Calculated properties

* osmium digermanide (space group C2/m, #12), (110) face: r²SCAN surface formation energy 1.4 J m⁻²
* monoclinic europium orthosilicate, (10-1) face: r²SCAN surface formation energy 0.8 J m⁻²
* Na2CsP (space group Pmmn, #59), (111) face: r²SCAN surface formation energy 0.3 J m⁻²
* In2SiO5 (space group C2/c, #15), (110) face: r²SCAN surface formation energy 1.2 J m⁻²
* W4Ta3 (space group I4/mmm, #139), (112) face: r²SCAN surface formation energy 3.4 J m⁻²
* InMgCuTe3 (space group Cm, #8), (010) face: r²SCAN surface formation energy 0.3 J m⁻²
* Ga4SnSb2Te (space group I-42m), (001) surface: r²SCAN surface formation energy 0.7 J m⁻²
* SnPb3 (space group P-4m2, #115), (112) face: r²SCAN surface formation energy 0.3 J m⁻²
* WErC2 (space group Pnma, #62), (103) face: r²SCAN surface formation energy 2.1 J m⁻²
* Sc2SbI2 (space group R-3m, #166), (0001) face: r2SCAN+D4 surface formation energy 0.1 J m⁻²
* SnK2Se3 (space group P-1, #2), (101) face: r2SCAN+rVV10 surface formation energy 0.2 J m⁻²
* Al3Hf3C (space group Fd-3m, #227), (110) face: r²SCAN surface formation energy 2.0 J m⁻²
* Ca2Ag5 (space group Ibam), (130) surface: r²SCAN surface formation energy 0.7 J m⁻²
* chalcopyrite copper indium sulfide, (110) face: r2SCAN+rVV10 surface formation energy 0.7 J m⁻²
* CaLaCoNbO6 (space group Pc), (10-1) surface: r²SCAN surface formation energy 1.3 J m⁻²
* Y4BS3 (space group Cmmm, #65), (201) face: r²SCAN surface formation energy 0.8 J m⁻²